Computed values

crystal; symmetry; system; functional; remark; result
amorphous InGaZnO4 with a surface OH concentration of 6.9 per nm²; -; "reaction O-Ti(OiPr)3* + H2O → O-Ti(OH)(OiPr)2* + iPrOH (co-reactant's ligand exchange; following O-H* + Ti(OiPr)4 → O-Ti(OiPr)3* + iPrOH; the grafted Ti is bonded to one O and one OH of the surface), 1.16 nm² cell"; RPBE//r2SCAN+rVV10; "not checked against measurements; one patch of a glass that a learned potential made"; "pre-reaction adsorption energy, negative when bound -0.58 eV; reaction energy from separated reactants to separated products -0.62 eV; energy change from the separated reactants to the separated products, at the energetically preferred site found -0.44 eV; reaction energy from separated reactants to adsorbed products, before desorption -0.59 eV; energy of desorption of the gaseous product -0.03 eV"
hydroxylated monoclinic HfO2(-111) with 2.3 terminal and 2.3 bridging OH/nm²; -; "reaction O-MoF5* + H2O → O-MoF4(OH)* + HF (co-reactant's ligand exchange; following O-H* + MoF6 → O-MoF5* + HF; the grafted Mo is bonded to two O of the surface), 1.31 nm² cell"; ωB97M-V//r2SCAN+rVV10; "r2SCAN+rVV10 missed its lab check on barriers; a higher saddle may lie on the way; the barrier may be largely the molecule's release from another site; the reference surface relaxed to a lower form"; "activation energy with respect to the adsorbed reactant 1.98 eV; ETS − E(separated reactants) 0.62 eV; Ea,rev (from adsorbed products) 0.97 eV"
hydroxylated m-ZrO2(-111) [4.5 bridging OH nm⁻², 1.5 OH nm⁻² → F]; -; 1.33 nm² cell; r2SCAN+rVV10; -; "Bader charge state (average net charge) of newly added F attached to 1 Zr -0.79 e; mean F-Zr bond distance for added F coordinated to 1 Zr 2.062 Å"
BeO; P63mc; prismatic stacking fault on (11-20), with a shift of 1/2[1-101]; LDA on r2SCAN geometries; not checked against measurements; fault energy per unit area 1157 mJ/m²
Ti-site-substituted SrTiO3 in the perovskite structure (1 Hf per 4 f.u.); -; (111) film at +2% biaxial strain, space group P1; r2SCAN+rVV10; "not checked against measurements; for one orientation of the dopants"; maximum displacement of oxygen atoms from their ideal sites 0.34 Å
ScSi; Cmcm; 0.2 at.% excess Sc; RPBE + dilute-defect thermodynamics; "the same calculation in r2SCAN missed its lab check on diffusion in compounds; a lower path may exist"; "effective activation energy for Si vacancy-mediated diffusion along the a axis at 300 °C (formation + migration) 4.02 eV; effective activation energy for diffusion along a via the Si antisite-vacancy pair at 300 °C (formation + migration) 10.67 eV; Q2V,eff (∥ a, 300 °C), E_f,2V + Em,2V 4.95 eV"
free-standing (110) film of 10 cation layers cut from zinc blende (F-43m) AlN; -; indexed on a 4.4 × 4.4 × 4.4 Å cell, 2×2 cell, with 5 H2O taken up on each face per 54 Å² cell; r2SCAN+rVV10; not checked against measurements; "mean cation–anion bond length in cation layer 1 (numbered from the surface, average of the two faces) 1.848 Å; mean cation–anion bond length in cation layer 2 (numbered from the surface, average of the two faces) 1.864 Å; mean cation–anion bond length in cation layer 3 (numbered from the surface, average of the two faces) 1.895 Å; mean cation–anion bond length in cation layer 4 (numbered from the surface, average of the two faces) 1.888 Å; mean cation–anion bond length in cation layer 5 (numbered from the surface, average of the two faces) 1.889 Å"
Ca-doped wurtzite ZnO with Ca on 8.33% of cation sites; -; stress-free, one quasi-random Zn44Ca4O48 cell, uniform polarization reversal through the layered hexagonal structure; DFT-r2SCAN; not checked against measurements; "activation barrier for ferroelectric switching 103.1 meV per formula unit; end-point energy difference of the switching path (final minus initial) at fixed dopant arrangement 0.0 meV per formula unit; Ps = ΔP/2 along the c axis 80.3 μC cm⁻²"
NH3 adlayer on Si-terminated CoSi2(111); -; 1.12 nm² cell; optB88-vdW//rev-vdW-DF2; "not checked against measurements; at best metastable in rev-vdW-DF2"; adsorption energy per adsorbate averaged over the adlayer, 5.4 per square nanometre, negative if bound -0.29 eV
a-InGaZnO (In:Ga:Zn = 1:3:2); -; "O atom (bonded to 2 Ga and 1 Zn; 3.97 Å from the defect) at interstitial H (charge +1; as a hydroxyl; nearest metals Ga at 2.3 Å, Zn at 2.4 Å, Zn at 2.7 Å, Zn at 2.7 Å and Ga at 3.2 Å)"; DFT-r2SCAN; "such values missed their lab check; a learned potential made the glass"; "electric quadrupole coupling constant C_Q of the O-17 nucleus 4.52 MHz; quadrupole asymmetry parameter η 0.45"
antiparallel-stacked SnSe2 bilayer in the AbC AcB configuration; -; under a vertical pressure of 2 GPa, sites lettered from the bottom, anions in capitals; rev-vdW-DF2; "not checked against measurements; sensitive to the choice of valence shells"; vertical separation between the closest atomic planes of neighboring layers 2.608 Å
monoclinic Ga2O3; -; Ga-site Cu (Cu_Ga), charge +1, spin 3/2, on the Ga site with 6 O at a mean 2.00 Å, about Cs symmetry, nucleus: Ga with 4 O at 1.81 to 1.93 Å, 3.48 Å from the atom with the most spin, mean of 2 alike; PBEsol on HSE06 geometries; "not a gapped ground state in this method; the isotropic part lacks core polarization"; "Fermi contact term for ⁶⁹Ga -15.1 MHz; b(⁶⁹Ga) (axial hf term, A∥ = a + 2b) 0.50 MHz"
monoclinic (P21/c) HfO2 with Si on 6.25% of the cation sites; -; clamped to the polar phase's (111) plane at +1% biaxial strain, in its own lowest orientation, one quasi-random Hf30Si2O64 cell; DFT-PBEsol; "not checked against measurements; the monoclinic phase is strongly distorted"; energy relative to the polar o-phase (Pca2_1) film 13.7 meV per formula unit
gaseous IrCp⁺; -; doublet, cation of: (cyclopentadienyl)iridium; ωB97X-D3(BJ); -; "distance from the Ir centre to the nearest ligand C atom 2.105 Å; maximum centre-to-ligand Ir–C distance 2.189 Å"
Si dangling bond back-bonded to two N and one O near the Si4O5N2/Si(001) interface; -; 4.1 Å into the amorphous Si4O5N2 from interface 1, total charge 0, reaction: Si-H + H2O → Si-OH + H2; RPBE; "one path at one site in one model; an end point may not be fully relaxed; more than one step, with one saddle converged; no saddle lies above both ends; not checked against measurements"; saddle-point energy measured from the neutral passivated site and a gas-phase H2O molecule at infinite separation 0.42 eV
NH2/NH-terminated β-Si3N4(0001) with 6.0 NH2 nm⁻² and 6.0 NH nm⁻²; -; "N atom (in ClH7HfN3Si; bonded to 2 H, Si and Hf) of the adsorbed product of the step Hf-N-H* + SiH2Cl2 → Hf-N-SiH2Cl* + HCl (earlier: HfCl4 binds at N-H and loses Cl as HCl, then NH3 replaces the grafted group's Cl with NH2, releasing HCl (three times)), coverage 0.67 per nm²"; r2SCAN+rVV10; the product may have lower forms; "shortest N-H bond distance 1.01 Å; largest bonded N–H distance 1.02 Å; bonded N–Si distance 1.98 Å; bonded N–Hf distance 2.29 Å; vertical distance above the highest heavy atom of the adsorbate-free surface 2.6 Å"
NiCl2(10-14) surface; -; reaction Ni* + PF3(g) → Ni(PF3)* at a top Ni atom (originally bonded to 5 Cl), 1.44 nm² cell; HSE06-D3(BJ)//r2SCAN+rVV10; not checked against measurements; reaction energy of the ligand's uptake -0.65 eV
gas-phase ligand exchange SiH2Cl2 + SiH2Cl2 → SiHCl3 + SiH3Cl; -; -; PBE0-D3(BJ)//ωB97X-D3(BJ); not checked against measurements; ΔrH(298 K) 0.0 kJ/mol
(001)-oriented SrRuO3/P4mm-BaTiO3/SrRuO3 heterostructure with SrO-terminated electrodes under short-circuit boundary conditions; -; 17 cation planes thick, ending in TiO2, at -1% biaxial strain, cubic perovskite SrRuO3 strained to fit the film, abrupt single-domain model; RPBE on r2SCAN+rVV10 geometries; "the same calculation in r2SCAN+rVV10 missed its lab check; sensitive to spin; a band edge is near the Fermi level in r2SCAN+rVV10, so carriers may spill into the film; includes any change in the interface's bonding"; Φn(P away from electrode) − Φn(P toward electrode) 0.92 eV
NbAu2; P6/mmm; (10-10) top surface, current along [0001], single crystal with fully diffuse surfaces; PBEsol + a Boltzmann size-effect model; "not checked against measurements; its bulk resistivity comes from a calculation that missed its lab check; the phonons aren't converged; the lattice has imaginary phonons at 295 K in one or more functionals"; "295 K resistivity of a square nanowire, 5 nm × 5 nm cross-section 14.3 μΩ-cm; 295 K resistivity of a square nanowire, 10 nm × 10 nm cross-section 12.4 μΩ-cm; 295 K resistivity of a square nanowire, 20 nm × 20 nm cross-section 11.2 μΩ-cm"
aqueous cleavage of the Si-O bond of Si(OH)2-O in the ring Si(OH)2O(SiH2O)3 (a cluster model of SiO2) by water; -; 3 further explicit waters, in pure water, associative path; PBE0-D3(BJ)/SMD//B3LYP-D4; this method missed its lab check; "Gibbs free energy of association of the separated reactants into the reactant complex at 25 °C 9.7 kJ/mol; ΔG‡(TS1) vs. separated reactants (Si–O formation, 25 °C) 59.1 kJ/mol; G(first intermediate, adduct) − G(separated reactants) at 25 °C 55.1 kJ/mol; relative Gibbs energy of the adduct INT2 (25 °C, separated reactants as zero) 80.9 kJ/mol; Gibbs free energy of the product complex relative to the separated reactants at 25 °C 23.1 kJ/mol"
a 5-layer stack of BN in Ab Bc Cb Ba Ab stacking; -; sites lettered from the bottom, anions in capitals; r2SCAN+rVV10; not checked against measurements; "binding energy per interface between layers 21.43 meV Å⁻²; electrostatic potential of the top vacuum region relative to the bottom one 245.4 mV; 2D sheet polarization normal to the plane (positive toward the top) 2.173 pC/m"
Hf adatom on free-standing graphene with a tetravacancy (one C and its three nearest neighbours removed); -; -; RPBE on r2SCAN+rVV10 geometries; the same calculation in r2SCAN+rVV10 missed its lab check; "depth of the deepest binding site below the free-atom energy (positive if bound) 5.64 eV; penetration transition-state energy vs. free atom -5.42 eV; energy of the lowest-energy site referenced to the adatom on the pristine sheet -4.75 eV; ΔETS for passing through the sheet (ref. adatom on pristine sheet) -4.53 eV"
Be-Sn co-doped wurtzite GaN with 4.17% Be and 4.17% Sn on the cation sites; -; stress-free, one quasi-random Ga44Be2Sn2N48 cell; r2SCAN+rVV10; -; "mean BEC of N perpendicular to c -2.63 e; average cc component of the Born effective charge tensor of N -2.76 e"
TiO2:Sn (rutile, 1 Sn_Ti in 8 f.u.); -; (110) film at 0% biaxial strain, space group C2/m; DD-PBE0 on r2SCAN+rVV10 geometries; not checked against measurements; calculated bandgap energy 3.21 eV
the gas-phase dissociation AlMe2(OEt)⁻ → AlMe2⁻ + OEt; -; -; ωB97M-V//ωB97X-D3(BJ); "not checked against measurements; a structure keeps a stray imaginary mode; the ion is at best metastable"; dissociation energy D_0 3.90 eV
bare (0001) face of ruthenium; -; "reaction Ru(EtCp)2 → C14H17Ru* + H* (by C-H scission; Ru(EtCp)2 = bis(ethylcyclopentadienyl)ruthenium) at a full inhibitor layer of ethanethiol (bound by EtSH → C2H5S* + ½ H2; 6.3 per nm²), 1.57 nm² cell"; r2SCAN+rVV10; not checked against measurements; reaction energy to the adsorbed products, relative to the separated reactants 1.76 eV
free pair of neutral aluminum and ruthenium atoms; -; lowest electronic state found, relative to the separate atoms; scalar-relativistic LDA; not checked against measurements; "V(r = 0.2 Å) 10414.0 eV; V(r = 0.25 Å) 6378.7 eV; V(r = 0.3 Å) 4168.2 eV; V(r = 0.35 Å) 2884.0 eV; V(r = 0.4 Å) 2072.5 eV; V(r = 0.45 Å) 1493.3 eV"
amorphous SiO2 with 4.1 OH per nm²; -; reaction HCOOH → O2CH* + H* (by O-H scission, opening one of the surface's Si-O bonds), 1.45 nm² cell; r2SCAN+rVV10; "one patch of a glass that a learned potential made; the slab has a lower form"; "H–O separation at the saddle point for the bond that forms 1.05 Å; O–Si separation at the saddle point for the bond that forms 1.77 Å; dTS(O–H) of the bond cleaved in the reaction 1.43 Å; dTS(O–Si) of the bond cleaved in the reaction 2.14 Å; lower bound on the imaginary frequency along the reaction coordinate at the transition state 118 cm-1"
reaction Rh(acac)3* → Rh(CH3C(O)CHC(CH2)O)(acac)2* + H* on Rh(111) precovered with 23.5 B per nm²; -; 1.57 nm² cell, acac: acetylacetonate; optB88-vdW//rev-vdW-DF2; "the same calculation in rev-vdW-DF2 missed its lab check on clean surfaces' barriers; the layer has a lower arrangement that the search missed; the surface itself rearranges; the search may have missed a lower arrangement of the layer"; ETS relative to the gas-phase reactant -0.84 eV
[In(C2H3N3)(H2O)5]³⁺ dissolved in water; -; "octahedral, singlet, ligand bound by 1 ring N, protonated at ring N; ligand, in any protonation state: 1,2,4-triazole"; B3LYP-D4/C-PCM with 12 explicit outer waters; a structure keeps a stray imaginary mode; "mean length of the bonds between In and the ligand's endocyclic N 2.218 Å; mean In–O(aqua) distance 2.206 Å; number of hydrogen bonds donated to outer-sphere water molecules 10; number of hydrogen bonds donated to the solute by outer-shell water molecules 1"
diamond cubic Si; Fd-3m, #227; pair made of Ge on a lattice site and the Cr interstitial (Ge_Si–Cr_i), charge +1, spin 5/2, about C2v symmetry, nucleus: Si with 3 Si at 2.33 to 2.41 Å, 1 Ge at 2.46 Å and 1 Cr at 2.49 Å, 2.49 Å from the atom with the most spin, mean of 2 alike; PBEsol on HSE06 geometries; -; net unpaired spin inside the atomic Voronoi polyhedron 0.126 electrons